{"formula": "Al7BN8", "sg": "Cm", "case": "C on B's site, an ordered alloy", "xc": "DD-RSH-CAM", "remark": "this method missed its lab check on levels", "emission width at 300 K (hole capture at charge 0) [eV]": 0.75}
{"formula": "anatase TiO2", "sg": "I41/amd", "case": "copper interstitial (Cu_{i})", "xc": "HSE06 hybrid DFT", "remark": "a lower state may be missing; this method missed its lab check on levels", "emission width at 300 K (electron capture at charge +3) [eV]": 0.74}
{"formula": "AlN", "case": "aluminum-site nickel (NiAl)", "xc": "DD-RSH-CAM", "remark": "this method missed its lab check on levels", "emission width at 300 K (electron capture at charge 0) [eV]": 0.67}
{"formula": "wurtzite ZnO", "sg": "P63mc", "case": "Nb on Zn's site", "xc": "HSE06 hybrid DFT", "emission width at 300 K (hole capture at charge +2) [eV]": 0.71}
{"formula": "polar orthorhombic ZrO2", "case": "zirconium-site tantalum (TaZr)", "xc": "HSE06 hybrid DFT", "remark": "this method missed its lab check on levels", "emission width at 300 K (hole capture at charge 0) [eV]": 0.67}
{"formula": "hexagonal La2O3", "sg": "P-3m1", "case": "Ti on La's site", "xc": "HSE06 hybrid DFT", "remark": "this method missed its lab check on levels", "emission width at 300 K (hole capture at charge 0) [eV]": 0.80}
{"formula": "alpha-Ga2O3", "sg": "R-3c", "case": "gallium-site silver (AgGa)", "xc": "HSE06 hybrid DFT", "emission width at 300 K (hole capture at charge -1) [eV]": 0.61}
{"formula": "ZnTe", "sg": "F-43m", "case": "Sn on Te's site", "xc": "HSE06 hybrid DFT", "emission width at 300 K (electron capture at charge 0) [eV]": 0.31}
{"formula": "ordered In0.75Al0.25As", "sg": "P-43m", "case": "indium-site chromium (CrIn), alloy with ordered site occupancies", "xc": "HSE06 hybrid DFT", "remark": "this method missed its lab check on levels", "emission width at 300 K (hole capture at charge -1) [eV]": 0.24}
{"formula": "ordered In0.125Al0.875N", "sg": "Cm", "case": "indium-site potassium (KIn), alloy with ordered site occupancies", "xc": "DD-RSH-CAM", "emission width at 300 K (electron capture at charge 0) [eV]": 0.61}
{"formula": "4H-SiC", "case": "silicon-site platinum (PtSi), substitutional site 2b, coordination number 4 with C ligands, mean bond length at the site 1.89 Å", "xc": "HSE06 hybrid DFT", "emission width at 300 K (hole capture at charge -1) [eV]": 0.39}
{"formula": "Si2CN4", "sg": "Aea2", "case": "nitrogen-site sulfur (SN), substitutional site 8b, coordination number 1 with C ligands, mean bond length at the site 1.21 Å", "xc": "DD-RSH-CAM", "remark": "this method missed its lab check on levels", "emission width at 300 K (electron capture at charge +1) [eV]": 1.04}